A surface Cu atom (bonded to 8 Cu, and to Cl of the adsorbate; 0.1 Å above the adsorbate-free surface's top heavy atom; one of 5 alike) beside reacted SiH2Cl2 (split into ClH2Si (on Cu) and Cl (on Cu)) on bare Cu(100) (coverage 0.99 per nm²) was studied in r2SCAN+rVV10 (remark: other products may be lower), where its shortest Cu–Cu bond length equals 2.47 Å, its longest Cu-Cu bond distance equals 2.59 Å and its surface–adsorbate Cu–Cl bond length equals 2.56 Å.